First-principles data

rhombohedral AgSbTe2 by r2SCAN+rVV10 → reflectivity at 450 nm 78 %, reflectivity at 550 nm 76 %, reflectivity at 633 nm 70 %, reflectivity at 650 nm 68 %
Bi3InPd12 [P4/mmm] by r2SCAN → reflectivity at 450 nm 65 %, reflectivity at 550 nm 66 %, reflectivity at 633 nm 66 %, reflectivity at 650 nm 66 %
SnInCa4N2 [Amm2] by r2SCAN → reflectivity at 450 nm 40 %, reflectivity at 550 nm 48 %, reflectivity at 633 nm 50 %, reflectivity at 650 nm 49 %
MgTiPdAu [F-43m] by r2SCAN → reflectivity at 450 nm 49 %, reflectivity at 550 nm 42 %, reflectivity at 633 nm 49 %, reflectivity at 650 nm 50 %
ScZr2As3 [C2/m] by r2SCAN → reflectivity at 450 nm 43 %, reflectivity at 550 nm 38 %, reflectivity at 633 nm 37 %, reflectivity at 650 nm 37 %
Ga2AuPdSr [I-4m2] by r2SCAN → reflectivity at 450 nm 55 %, reflectivity at 550 nm 71 %, reflectivity at 633 nm 72 %, reflectivity at 650 nm 72 %
Ga4Cu2Ti3 [C2/m] by r2SCAN → reflectivity at 450 nm 40 %, reflectivity at 550 nm 42 %, reflectivity at 633 nm 48 %, reflectivity at 650 nm 49 %
Y2Ir2Ag [Immm] by r2SCAN → reflectivity at 450 nm 43 %, reflectivity at 550 nm 48 %, reflectivity at 633 nm 51 %, reflectivity at 650 nm 52 %
Zn3Pt2Ni [P4/mmm] by r2SCAN → reflectivity at 450 nm 49 %, reflectivity at 550 nm 56 %, reflectivity at 633 nm 62 %, reflectivity at 650 nm 63 %
Ni9Ca5P7 [P-6] by r2SCAN → reflectivity at 450 nm 41 %, reflectivity at 550 nm 45 %, reflectivity at 633 nm 43 %, reflectivity at 650 nm 43 %
Na2AgSnCl6 [R3] by r2SCAN+rVV10 → reflectivity at 450 nm 11 %, reflectivity at 550 nm 6 %, reflectivity at 633 nm 11 %, reflectivity at 650 nm 16 %
Co4Fe3Ti [Pmmm] by r2SCAN → reflectivity at 450 nm 57 %, reflectivity at 550 nm 56 %, reflectivity at 633 nm 56 %, reflectivity at 650 nm 56 %
Bi2In9Zn [P4/mmm] by r2SCAN → reflectivity at 450 nm 84 %, reflectivity at 550 nm 84 %, reflectivity at 633 nm 85 %, reflectivity at 650 nm 85 %
SrIr2Ga2 [P4/nmm] by r2SCAN → reflectivity at 450 nm 56 %, reflectivity at 550 nm 59 %, reflectivity at 633 nm 58 %, reflectivity at 650 nm 58 %
GaScY2N [P4/mmm] by r2SCAN → reflectivity at 450 nm 49 %, reflectivity at 550 nm 52 %, reflectivity at 633 nm 57 %, reflectivity at 650 nm 55 %
Dy5S7 [C2/m] by r2SCAN → reflectivity at 450 nm 19 %, reflectivity at 550 nm 15 %, reflectivity at 633 nm 14 %, reflectivity at 650 nm 14 %
Pt3NiW [C2/c] by r2SCAN → reflectivity at 450 nm 65 %, reflectivity at 550 nm 63 %, reflectivity at 633 nm 62 %, reflectivity at 650 nm 62 %
Y3Sb2S [Immm] by r2SCAN+rVV10 → reflectivity at 450 nm 35 %, reflectivity at 550 nm 34 %, reflectivity at 633 nm 31 %, reflectivity at 650 nm 31 %
Au3Ca4Ge [I4/mmm] by r2SCAN → reflectivity at 450 nm 41 %, reflectivity at 550 nm 69 %, reflectivity at 633 nm 75 %, reflectivity at 650 nm 76 %
ZnIr2Rh6 [C2/m] by r2SCAN → reflectivity at 450 nm 73 %, reflectivity at 550 nm 77 %, reflectivity at 633 nm 79 %, reflectivity at 650 nm 79 %
PtZn2 [Cmcm] by r2SCAN → reflectivity at 450 nm 53 %, reflectivity at 550 nm 60 %, reflectivity at 633 nm 64 %, reflectivity at 650 nm 64 %
IrMn4Mo [F-43m] by r2SCAN → reflectivity at 450 nm 61 %, reflectivity at 550 nm 63 %, reflectivity at 633 nm 64 %, reflectivity at 650 nm 64 %
GaZn2Mg3Y3 [P-62m] by r2SCAN → reflectivity at 450 nm 58 %, reflectivity at 550 nm 62 %, reflectivity at 633 nm 62 %, reflectivity at 650 nm 62 %
AlYSi [P-6m2] by r2SCAN → reflectivity at 450 nm 47 %, reflectivity at 550 nm 61 %, reflectivity at 633 nm 60 %, reflectivity at 650 nm 59 %